Simulation summary

## orthorhombic KCuO2 (potassium cuprate(III)) (space group Cmcm), temperature: 300, mass of: K, mass: 10.0
Boltzmann equation in r2SCAN+U, with K's mass set to 10 results
off-diagonal fraction of the phonon thermal conductivity at 300 K in an r2SCAN+U BTE calculation with the mass of one atomic species changed: 3.25 %
4ph share of the total scattering rate of heat-carrying phonons at 300 K (r2SCAN+U phonon BTE, mass substitution on one element): 16.2 %
κ-weighted median phonon MFP at 300 K with mass substitution on one element (Boltzmann transport, r2SCAN with Hubbard U): 16.2 nm
a-axis lattice thermal conductivity at 300 K (BTE, r2SCAN+U, atomic mass of one element modified): 2.46 W/(m K)
κph along b (300 K, Peierls–Boltzmann equation, r²SCAN+U, mass substitution on one element): 4.19 W/(m K)
κL along c at 300 K (r2SCAN+U BTE, modified mass for one element): 18.56 W/(m K)

## Ca3WO6 (space group R-3), temperature: 300, mass of: Ca, mass: 137.0
Boltzmann equation in r2SCAN+U, with Ca's mass set to 137 results
off-diagonal fraction of the phonon thermal conductivity at 300 K in an r2SCAN+U BTE calculation with the mass of one atomic species changed: 5.38 %
4ph share of the total scattering rate of heat-carrying phonons at 300 K (r2SCAN+U phonon BTE, mass substitution on one element): 3.7 %
κ-weighted median phonon MFP at 300 K with mass substitution on one element (Boltzmann transport, r2SCAN with Hubbard U): 96.6 nm
a-axis lattice thermal conductivity at 300 K (BTE, r2SCAN+U, atomic mass of one element modified): 6.96 W/(m K)
κph along b (300 K, Peierls–Boltzmann equation, r²SCAN+U, mass substitution on one element): 6.96 W/(m K)
κL along c at 300 K (r2SCAN+U BTE, modified mass for one element): 5.89 W/(m K)

## Cu2MgHfO4 (space group Pnnm), temperature: 300, mass of: Hf, mass: 24.3
Boltzmann equation in r2SCAN+U, with Hf's mass set to 24.3 results
off-diagonal fraction of the phonon thermal conductivity at 300 K in an r2SCAN+U BTE calculation with the mass of one atomic species changed: 3.81 %
4ph share of the total scattering rate of heat-carrying phonons at 300 K (r2SCAN+U phonon BTE, mass substitution on one element): 13.5 %
κ-weighted median phonon MFP at 300 K with mass substitution on one element (Boltzmann transport, r2SCAN with Hubbard U): 25.7 nm
a-axis lattice thermal conductivity at 300 K (BTE, r2SCAN+U, atomic mass of one element modified): 16.01 W/(m K)
κph along b (300 K, Peierls–Boltzmann equation, r²SCAN+U, mass substitution on one element): 10.04 W/(m K)
κL along c at 300 K (r2SCAN+U BTE, modified mass for one element): 10.77 W/(m K)